{"compound": "CdGePSb", "space_group": "P1, No. 1", "system": "P1 ordering, 58% unlike pairs", "method": "hybrid DFT (HSE06)", "calculated band gap Eg [eV]": 0.48}